Simulation summary

CH3NCNCH3* → CH3NCNCH2* + H* on the Si-terminated CoSi2(111) surface by RPBE//rev-vdW-DF2 (remark: not checked against measurements) → reaction energy with each species adsorbed separately 0.90 eV